[r2SCAN+rVV10] cubic In2O3(110) with a tetragonal ZrO2(100) overlayer: work of separation = 2.91 J/m², shortest distance across = 2.09 Å, interface dipole = -0.286 eV
[r2SCAN+rVV10] cubic CsHgF3(100) with a trigonal Ta2C(10-10) overlayer (remark: this method failed a lab check: work of separation): work of separation = 4.95 J/m²
[r2SCAN+rVV10] zinc-blende ZnTe(110) with an orthorhombic PtO2(010) overlayer: work of separation = 1.22 J/m², shortest distance across = 1.93 Å, interface dipole = 2.22 eV
[r2SCAN+rVV10] tetragonal TlInSe2(110) with a trigonal La2O3(0001) overlayer: work of separation = 0.317 J/m², shortest distance across = 3.12 Å, interface dipole = 0.120 eV
[r2SCAN+rVV10] rutile RuO2(100) with a rutile IrO2(100) overlayer, fit 4: work of separation = 4.79 J/m², shortest distance across = 1.93 Å, contact potential = 0.330 eV
[r2SCAN+rVV10] orthorhombic Cu2GeTe3(101) with a tetragonal YB4(100) overlayer: work of separation = 2.03 J/m², shortest distance across = 2.00 Å, contact potential = -0.894 eV
[r2SCAN+rVV10] Fm-3m Cu(110) on Pnma SrY2O4(001) (remark: this method failed a lab check: work of separation): work of separation = 1.31 J/m²
[r2SCAN+rVV10] tetragonal HgCdTe2(100) [zincblende (110)] with a monoclinic MgWO4(010) overlayer, fit 2: work of separation = 0.231 J/m², shortest distance across = 3.07 Å, interface dipole = 0.252 eV
[r2SCAN+rVV10] P4/mmm MnGa(110) on P6/mmm Li3N(10-10) (remark: this method failed a lab check: work of separation): work of separation = 1.47 J/m²
[r2SCAN+rVV10] orthorhombic Ta3N5(001) with a rhombohedral NaLuS2(0001) overlayer: work of separation = 1.04 J/m², shortest distance across = 2.30 Å, interface dipole = -2.22 eV
[r2SCAN+rVV10] orthorhombic Zn2SnO4(100) [spinel (110)] with a tetragonal HfO2(100) overlayer: work of separation = 2.30 J/m², shortest distance across = 1.94 Å, interface dipole = -1.44 eV
[r2SCAN+rVV10] F-43m SiC(110) on I-42d CdSiAs2(101): work of separation = 0.744 J/m², shortest distance across = 2.22 Å, interface dipole = 0.217 eV